r²SCAN+rVV10 gives RbTmS₂(101̄4) with a cubic CdS(110) overlayer a work of separation of 0.661 J/m², a shortest distance across of 2.59 Å and an interface dipole of 1.58 eV.